formula	space group	case	functional	remark	thermopower S with 1e+18 carriers/cm³ at 900 K [μV K⁻¹]	thermopower S with 1e+19 carriers/cm³ at 900 K [μV K⁻¹]	thermopower S with 1e+20 carriers/cm³ at 900 K [μV K⁻¹]	thermopower S with 1e+21 carriers/cm³ at 900 K [μV K⁻¹]
AlNbO4	C2/m	holes	HSE06+SOC	The holes are so heavy that they may hop rather than move in bands, which the calculation assumes	790	592	393	192
Ga<sub>2</sub>TeS<sub>4</sub>	No. 87	n-type carriers	HSE06+SOC	-	-723	-525	-329	-144
ScBiAg<sub>2</sub>S<sub>4</sub>	No. 10	holes in the valence band	HSE06+SOC	-	635	442	265	111
BaCaZnSb2	Cmc21	holes	r²SCAN+SOC	The undoped crystal's own electrons and holes change the coefficient by 10 μV/K or more up to 10¹⁸ per cm³ at 300 K, up to 10¹⁹ at 600 K and up to 10¹⁹ at 900 K, and the second set's often at heavier doping and lower temperature too. Those values, of which some even have their sign reversed, hang on the gap, and on giving electrons and holes the same relaxation time. r2SCAN usually makes a gap too narrow. HSE06 gives these bands a gap of 0.36 eV	-23	84	180	60
Sn<sub>2</sub>MgLa	No. 121	holes in the valence band	HSE06+SOC	-	12	12	14	28
AgIr(SO4)2	C2/m	holes	r²SCAN+SOC	-	796	598	399	195
Al<sub>2</sub>Cu<sub>2</sub>SeS<sub>3</sub>	No. 5	n-type carriers	r²SCAN+SOC	-	-546	-354	-197	-87
TaLa<sub>3</sub>O<sub>7</sub>	No. 2	holes in the valence band	HSE06+SOC	The holes are so heavy that they may hop rather than move in bands, which the calculation assumes	848	650	452	253